crystal; symmetry; case; functional; remark; result
TaNbAl6; Cmmm; -0.75% biaxial strain in the (010) plane; LDA; -; average DOS within approximately ±0.2 eV of the Fermi level 0.135 states/eV per atom
kotulskite (PdTe); -; -; LAK; -; "average DOS within approximately ±0.2 eV of the Fermi level 0.507 states/eV per atom; average Fermi velocity 5.660 10⁵ m/s"
monoclinic HfWMo2N4; #10; +3% shear deformation between [010] and [100]; PBE; -; "average DOS within approximately ±0.2 eV of the Fermi level 0.452 states/eV per atom; energy relative to the unstrained structure 4.274 meV/atom; τ_shear 4.274 GPa"
TiNbO4; I-4m2; +3% uniaxial strain along [001]; PBEsol; -; "average DOS within approximately ±0.2 eV of the Fermi level 0.598 states/eV per atom; spin polarization near the Fermi level 69.44 %; largest single-site spin moment (m_max) 0.443 μ_B; energy relative to the unstrained structure 2.249 meV/atom; axial stress under uniaxial loading (tensile positive) 2.220 GPa"
monoclinic Bi2RuFeO6; #12; at 3 GPa; PBEsol; -; "average DOS within approximately ±0.2 eV of the Fermi level 0.616 states/eV per atom; spin polarization near the Fermi level -31.74 %; largest single-site spin moment (m_max) 2.841 μ_B"
monoclinic Pb2GeSi5; #8; -; SCAN; doubtful; average DOS within approximately ±0.2 eV of the Fermi level 0.059 states/eV per atom
CaRu2P2; I4/mmm; on the lattice of CaFe2P2; PBE+D2; -; average DOS within approximately ±0.2 eV of the Fermi level 0.426 states/eV per atom
hexagonal AlCu; #187; under uniaxial strain of -1% in the [1-100] direction; r2SCAN; -; "average DOS within approximately ±0.2 eV of the Fermi level 0.217 states/eV per atom; average Fermi velocity 8.486 10⁵ m/s; energy relative to the unstrained structure 0.477 meV/atom; axial stress under uniaxial loading (tensile positive) -1.298 GPa"
trigonal BaSrHgAs2; #156; -; PBEsol; doubtful; average DOS within approximately ±0.2 eV of the Fermi level 0.105 states/eV per atom
MoNi; R-3m; -; PBE; -; "average DOS within approximately ±0.2 eV of the Fermi level 1.216 states/eV per atom; average Fermi velocity 4.186 10⁵ m/s"
tetragonal ErNbO4; #119; -; r2SCAN; -; "average DOS within approximately ±0.2 eV of the Fermi level 0.879 states/eV per atom; spin polarization near the Fermi level -100 %; largest single-site spin moment (m_max) 2.903 μ_B"
rhombohedral Pd3Cu3Sn2; #166; at 16 GPa; revPBE; -; average DOS within approximately ±0.2 eV of the Fermi level 0.276 states/eV per atom
delta1-MoN; -; -; rSCAN; -; "average DOS within approximately ±0.2 eV of the Fermi level 0.531 states/eV per atom; average Fermi velocity 6.455 10⁵ m/s"
A15 V3Ge; -; -; PBE; -; average DOS within approximately ±0.2 eV of the Fermi level 1.469 states/eV per atom
trigonal NbPt2Se6; #164; -; rev-vdW-DF2; -; average DOS within approximately ±0.2 eV of the Fermi level 0.373 states/eV per atom
hcp Nb; -; -; LDA; -; "average DOS within approximately ±0.2 eV of the Fermi level 1.301 states/eV per atom; average Fermi velocity 5.225 10⁵ m/s"